* NbPt3S3Se5 (space group P3m1): r2SCAN+D3(BJ) cell length a 3.598 Å, unit cell dimension c 22.18 Å, density 7.806 g/cc, avg. NN distance rNN 2.479 Å, distance from sulfur to the closest atom in its first coordination shell 2.409 Å, maximum first-shell S–neighbour separation r_max 2.411 Å
* PbZrO3 (space group R-3): GLLB-SC calculated smallest direct gap 5.812 eV
* rhombohedral Cu6Si (space group R-3m): PBEsol mean atomic volume 11.5 Å^3/atom
* Ti5SnSi2 (space group I4/mcm): SevenNet-0 (machine-learned potential) c44 44.28 GPa, ν (Hill average) 0.321, longitudinal wave velocity of the polycrystalline aggregate 5.826 km s⁻¹, polycrystalline transverse sound velocity 2.993 km s⁻¹, θD from elastic constants 389.3 K
* monoclinic Hf5Ir (space group C2/m), lattice parameters set to Ta5Ir values: PBEsol density of states within about 0.2 eV of the Fermi energy 1.159 states/eV per atom, VRH shear modulus G 54.70 GPa, aggregate Young's modulus Y (VRH) 151.7 GPa, ν (Hill average) 0.387, longitudinal wave velocity of the polycrystalline aggregate 4.083 km s⁻¹, polycrystalline transverse sound velocity 1.756 km s⁻¹
* trigonal In6Se5S (space group P3m1): HSE06+D3(BJ) calculated electronic band gap 1.20 eV
* trigonal CsTlTaCl6 (space group P3m1), (0001) plane strained biaxially by +3%: MACE-MPA-0 (machine-learned potential) (remark: doubtful: it relaxed to a cell whose proportions differ from the given one's by over 8%) E(ε) − E(0) 5.389 meV per atom, average in-plane stress (tensile positive) 0.718 GPa
* TaNbInGe (space group P-3m1): PBEsol lowest zone-centre optic mode frequency (negative when imaginary) 53.44 cm-1
* monoclinic Mn2Fe2Al7 (space group C2/m): PET-OMat-S (machine-learned potential) VRH shear modulus G 78.25 GPa, aggregate Young's modulus Y (VRH) 194.3 GPa, ν (Hill average) 0.241, longitudinal wave velocity of the polycrystalline aggregate 7.075 km s⁻¹, polycrystalline transverse sound velocity 4.132 km s⁻¹, θD from elastic constants 572.7 K
* cubic TiMoMn4 (space group F-43m), (001) plane strained biaxially by -0.8%: v2-sregTM (remark: doubtful: the average over energy may be far from the value at the Fermi level itself, and can even change the other way) density of states within about 0.2 eV of the Fermi energy 1.502 states/eV per atom
* monoclinic ZnN6 (space group C2), (001) plane strained biaxially by -2%: AM05 calculated smallest direct gap 3.690 eV
* monoclinic InGa3Se4Te2 (space group Cm): PBEsol electron band mass 0.10 m_e